Simulation summary

We ran DFT-r2SCAN on V2Fe3Ge in P63/mmc, no. 194 and found that its largest sphere-integrated spin magnetic moment is 2.48 Bohr magnetons.